Si2ON2 (Cmc21), interstitial Al, with the pure elements as reservoirs
functional: rev-vdW-DF2 with HSE06 band edges
remark: a lower state may be missing; not checked against measurements
defect formation enthalpy with the Fermi energy at midgap: 3.42 eV
lowest-formation-energy charge state at midgap: 1 e

a-Al₂O₃/a-In₃GaZn₂O₈ stack, O atom (bonded to 2 Al at 1.72 to 1.93 Å and 1 In at 2.11 Å; 2.4 Å from the defect's centre; 0.9 Å into the amorphous Al2O3 from the interface) at an O vacancy (charge +2; 0.1 Å into the amorphous In3GaZn2O8 from the interface) in a stack
functional: PBEsol ΔSCF on HSE06 geometries
remark: atoms' shifts narrowly missed their lab check; one small model of the interface; includes a wider rearrangement of the stack; atoms move off their sites
ΔBE (O 1s, same atom, with defect minus without): 0.75 eV
initial-state part of the defect-induced O 1s BE shift (same atom, with vs. without the defect): 0.77 eV
final-state contribution to the O 1s core-level shift relative to the same atom without the defect: -0.02 eV

m-hafnium oxide, O monovacancy neighboring an O monovacancy (V_{O}–V_{O}), charge -3, spin 1/2, on the O site with 4 Hf at a mean 2.20 Å and the O site with 4 Hf at a mean 2.20 Å, about Ci symmetry, nucleus: O with 3 Hf at 2.03 to 2.12 Å, 5.14 Å from the atom with the most spin, mean of 2 alike
functional: HSE
¹⁷O Fermi contact term: -2.79 MHz
A_dip(¹⁷O) (A∥ = A_iso + 2A_dip): -0.61 MHz
nuclear quadrupole coupling constant of ¹⁷O: -0.98 MHz
asymmetry parameter of the electric-field-gradient (EFG) tensor: 0.75
spin-up minus spin-down electron count in the atom's Voronoi cell: 0.005 electrons
Np↑ − Np↓ in the atom's PAW sphere: 0.001 electrons

one La interstitial in carbon-doped oxide (SiCOH) with one in four bridges being CH₂, in charge state +1, mean value across supercells
functional: PBEsol on r²SCAN geometries
remark: not checked against measurements; the glass is a bond-switching model; a lower path may be missing; a saddle is unconfirmed
barrier to diffuse 10 Å from its lowest-energy site: 2.41 eV

diamond cubic Si (Fd-3m), interstitial Zr, charge 0, spin 1, about C3v symmetry, nucleus: Si with 4 Si at 2.34 to 2.47 Å and 1 Zr at 2.78 Å, 2.78 Å from the atom with the most spin, mean of 3 alike
functional: PBEsol on HSE06 geometries
remark: the ground state is unsure; not fully relaxed; the isotropic part lacks core polarization
isotropic hyperfine interaction with the ²⁹Si nucleus: -1.99 MHz
b(²⁹Si) (A∥ = a + 2b): -4.81 MHz

yttrium aluminum garnet (YAG), Si interstitial defect (Siᵢ)
functional: r²SCAN
Bader charge on Si for defect charge state q = +4: 3.28 e
Bader charge on Si for defect charge state q = +2: 1.80 e
Bader charge on Si for defect charge state q = 0: 0.42 e

α-alumina (R-3c, rhombohedral), N interstitial defect (Nᵢ), charge +2, spin 1/2, about C1 symmetry, nucleus: O with 1 N at 1.33 Å and 3 Al at 1.90 to 2.13 Å, 1.33 Å from the atom with the most spin
functional: HSE
remark: a lower, rearranged state exists
smallest-magnitude principal value of the ¹⁷O hyperfine tensor: 9.96 MHz
intermediate-magnitude principal value of the ¹⁷O hyperfine tensor: 12.2 MHz
largest-magnitude principal value of the ¹⁷O hyperfine tensor: -51.5 MHz
core spin-polarisation contribution to A_iso(¹⁷O): 14.1 MHz

aqueous cleavage of the Ga-O bond of Ga(OH)2(H2O)-OSi(OH)3 (a cluster model of a silicate of Ga) by water, microsolvated by 3 additional waters, hydrolysis in pure water
functional: LC-ωPBE-D3(BJ)/SMD//B3LYP-D4
remark: this method missed its lab check; the change with temperature is unreliable; rough, as its top isn't a saddle; the metal has fewer neighbors than in many solids, so may react far more easily than its film; the metal may hold too few waters; ωB97M-V's barriers on metals are below measured ones; forms with a further bridge, which can be much lower, were left out
log10(k_Eyring/s⁻¹) per bond at 80 °C in pure water: 8.0
log10(k_Eyring/s⁻¹) per bond at 160 °C in pure water: 7.8

NbOI2-type monolayer of NbOI2 in its polar form, doped by two symmetric gates, carriers at 300 K, atoms held fixed
functional: GGA-PBEsol
remark: not checked against measurements; rough if the carriers fill a light pocket
Fermi level relative to the valence band maximum at a hole density of 10×10¹³ cm⁻²: -46 meV
Fermi level relative to the valence band maximum at a hole density of 3×10¹³ cm⁻²: 3 meV
Fermi level relative to the valence band maximum at a hole density of 1×10¹³ cm⁻²: 35 meV
Fermi level relative to the conduction band minimum at an electron density of 1×10¹³ cm⁻²: 63 meV
Fermi level relative to the conduction band minimum at an electron density of 3×10¹³ cm⁻²: 129 meV

amorphous In-Ga-Zn oxide (In:Ga:Zn = 2:2:1), In atom (bonded to 6 O; 3.89 Å from the defect) at interstitial H (charge -1; as H on metal; nearest metals In at 1.8 Å, In at 1.9 Å, Ga at 2.7 Å, Ga at 3.2 Å and In at 3.4 Å)
functional: r²SCAN
remark: not checked against measurements; a learned potential made the glass; usually not the lowest form at this charge; without the cell's charged background, about 0.2 eV higher per unit of positive charge; with the core hole its sign may differ
In 1s BE shift (initial state only) vs. mean In BE of the defect-free film: -0.40 eV
initial-state contribution to the In 1s binding energy shift, referenced to the same atom with no defect present: -0.02 eV

the gas-phase dissociative ionization e⁻ + MoCl3Br → MoCl2Br⁺ + Cl + 2 e⁻
functional: r²SCAN-D4//ωB97X-D3(BJ)
remark: not checked against measurements
thermodynamic energy threshold E_thr at 0 K: 12.33 eV

free pair of neutral oxygen and argon atoms, putative electronic ground state
functional: scalar-relativistic r²SCAN
excitation energy from the lowest to the next electron configuration found at 0.1 Å: 0.14 eV
excitation energy from the lowest to the next electron configuration found at 0.125 Å: 0.16 eV
excitation energy from the lowest to the next electron configuration found at 0.15 Å: 0.56 eV
excitation energy from the lowest to the next electron configuration found at 0.2 Å: 0.11 eV
excitation energy from the lowest to the next electron configuration found at 0.25 Å: 0.27 eV
excitation energy from the lowest to the next electron configuration found at 0.3 Å: 0.37 eV

MoOBr₂ adsorbed on the Mo/N-terminated (001) surface of β-Mo₂N
functional: detailed balance with unit sticking on rev-vdW-DF2
remark: this method missed its lab check on binding energies; some starts fell apart, so it may be short-lived
log10 k_des(200 °C) in s⁻¹: -32.1
log10 k_des(300 °C) in s⁻¹: -23.2
log10 k_des(400 °C) in s⁻¹: -17.0

lanthanum replacing hafnium paired with a vacancy of oxygen at the 180-degree domain wall on (010) in polar orthorhombic (Pca21) Hf₀.₅Zr₀.₅O₂, with the tetragonal pattern reversed and the polar layers in register, which is locally Pbca, cations ordered in planes that alternate along c, charge +1, defect at (0, 0, 0) and (0.25, -0.25, -0.25) of the non-polar parent's cell, 3-fold O site, one defect per 53 Å² of wall
functional: r²SCAN+rVV10
remark: the defect changes its form as the wall passes
distance from La to its nearest bonded neighbour at the lowest-energy domain-wall site: 2.35 Å
q_Bader(La) at the most stable domain-wall site: 2.15 e

O-precovered Ru(0001) (0.25 ML, hcp sites, 2×2), surface Ru atom (bonded to O and 9 Ru, and to O of the adsorbate; 1.1 Å below the adsorbate-free surface's top heavy atom; one of 2 alike) beside intact adsorbed HCHO, 0.99 nm⁻² coverage
functional: PBEsol ΔSCF on r²SCAN+rVV10 geometries
binding energy Eb of the ruthenium 3d5/2 level with respect to the Fermi energy after calibration to one experimental line: 280.27 eV
Ru 3d5/2 core-level shift with respect to the substrate line: 0.28 eV

surface reaction CH₂NH₂_ads → CHNH₂_ads + H_ads on tetragonal MoSi₂(110) terminated by both Mo and Si atoms
functional: optB88-vdW//rev-vdW-DF2
remark: the same calculation in rev-vdW-DF2 missed its lab check
activation energy from the adsorbed reactant: 0.92 eV

bare Cu(111), reaction Ru(tmm)(CO)3 → Ru(tmm)(CO)2* + CO* (Ru(tmm)(CO)3 = tricarbonyl(trimethylenemethane)ruthenium) at a full inhibitor layer of acetylacetone (enol) (bound by Hacac → C5H7O2* + ½ H2; 2.7 per nm²), 1.48 nm² cell
functional: r²SCAN+rVV10
remark: not checked against measurements; the inhibitors move aside, over an unknown barrier
reaction energy from the separated reactants to the adsorbed products: -0.92 eV

gas-phase dissociative ionization e⁻ + Al(vinyl)Cl → Al(vinyl) + Cl⁺ + 2 e⁻
functional: ωB97M-V//ωB97X-D3(BJ)
remark: not checked against measurements
thermodynamic energy threshold E_thr at 0 K: 16.44 eV

germanium (Ge) (Fd-3m, cubic), Shockley partial of 30° character, Burgers vector 1/6⟨112⟩, line along ⟨110⟩, glide plane (111), core structure: glide set, with its core atoms paired along the line, dipole array with cores 19 Å apart
functional: r²SCAN
remark: not checked against measurements
lower end of the bond-angle range in the core region: 90 deg
maximum bond angle at the dislocation core: 126 deg
minimum Voronoi atomic volume deviation from the bulk value in the core region: -4.8 %
upper limit of the per-atom Voronoi volume change with respect to the perfect crystal, core region: 8.5 %

NH₄⁺-assisted Si–O cleavage by aqueous HF₂⁻ in the Si(OSiH₃)(OH)₂-OSiH₃ model of SiO₂, associative mechanism, 3 additional explicit waters, preformed etchant complex at 1 mol/L
functional: PBE0-D3(BJ)/SMD//B3LYP-D4
remark: this method missed its lab check
Gibbs free energy of activation ΔG‡ at 25 °C for the greatest climb from the reactants or any previously reached minimum: 57.5 kJ/mol
log10 k (Eyring, per bond, k in s⁻¹, 25 °C, 1 M preassociated etchant): 2.7

gaseous Co(guan)2, guan: N,N'-diisopropyl-2-dimethylamidoguanidinato
functional: PBE0-D3(BJ)
remark: a ground state's spin is unsure
distance from the central Co to the ligand N atom: 2.016 Å
IAO atomic charge at the Co center: 1.19 e
atoms-in-molecules (AIM) charge of the central Co atom: 1.20 e

bare Cu(111) vs. monoclinic ZrO₂(-111) hydroxylated to 4.5 nm⁻² bridging OH, initial uptake of tetrakis(tert-butoxo)hafnium with no inhibitor, precursor pressure at the surface 10 Pa
functional: transition-state theory on rev-vdW-DF2//r²SCAN+rVV10 (no better than guessing on published processes)
remark: this method missed its lab check on sticking probabilities; first steps on ideal surfaces, not a film's selectivity; the limits are for a further step that takes 1 s or no time; this approach missed its lab check on selectivity
lower limit of log10 r_uptake(Cu(111)) − log10 r_uptake(ZrO₂) at 250 °C: -7.8
lower limit of log10 r_uptake(Cu(111)) − log10 r_uptake(ZrO₂) at 350 °C: -9.7
upper bound for the uptake rate on Cu(111) relative to that on ZrO₂, as log10, at 250 °C: -4.9
upper bound for the uptake rate on Cu(111) relative to that on ZrO₂, as log10, at 350 °C: -5.4

LaAu2Si2 (I4/mmm), r2SCAN structure
functional: r²SCAN with spin–orbit coupling
ballistic-limit conductance per cross-sectional area, current crossing the (001) plane: 0.427 ×10¹⁵ S/m²
ballistic-limit conductance per cross-sectional area, current crossing the (100) plane: 0.419 ×10¹⁵ S/m²
ballistic-limit conductance per cross-sectional area, current crossing the (110) plane: 0.410 ×10¹⁵ S/m²
ballistic-limit conductance per cross-sectional area, current crossing the (101) plane: 0.425 ×10¹⁵ S/m²
ballistic-limit conductance per cross-sectional area, current crossing the (111) plane: 0.417 ×10¹⁵ S/m²

the reaction CH3CH(CH3)NC(CH3)NC(CH2)CH3* → CH3CH(CH3)NC(CH3)N* + CH3CCH2* on Al-terminated θ-CuAl2(001)
functional: rev-vdW-DF2
breaking C-N bond distance at the TS: 2.08 Å
magnitude of the TS imaginary frequency with the slab atoms held fixed: 311 cm-1
net atomic Bader charges summed over the adsorbate in the transition state: -2.51 e
ZPE correction to the forward barrier: -0.06 eV